Simulation summary

Compound  Functional  Energy referenced to the starting point [eV]
Si: silicon with 1 C and 1 Si added, in charge state +2, structure c7a0d7  Ours   (PBEsol)  -0.66